Simulation summary

GGA-PBE predicts that ScIn2Al3N6 (P3m1, no. 156) (remark: doubtful) has an average high-frequency dielectric constant of 6.310.